Calculated properties

| Crystal | System | Method | Conduction band minimum below the vacuum level [eV] | experimental value |
|---|---|---|---|---|
| InAlP2 | (11-20) film, about 8 Å thick ({110} on the underlying cubic axes), with As for the outermost P | HSE03 | 3.77 | - |
| wurtzite InN | (10-10)-oriented surface, 6.1-Å-thick slab | DFT-r2SCAN | 4.52 | InN (P63mc): electron affinity = 5.8 eV (approximate) |